Simulation summary

InGaZnO<sub>4</sub> in the amorphous state, O vacancy (charge +1; the missing O was bonded to 1 In, 1 Ga and 1 Zn; nearest metals Ga at 1.7 Å, Zn at 2.1 Å, In at 2.2 Å, Zn at 2.8 Å and Zn at 3.0 Å)
functional: HSE06 on r²SCAN geometries
remark: not checked against measurements; a learned potential made the glass; this form is never the stable one in HSE06
square root of the second central moment of the full EPR spectrum due to In, Ga and H hyperfine interactions: 75.7 mT
standard deviation σ of the entire In, Ga and H hyperfine pattern in ESR after removing the nucleus with the largest contribution: 37.2 mT
participation ratio (PR) of the spin density as a fraction of a roughly 170-atom cell: 0.041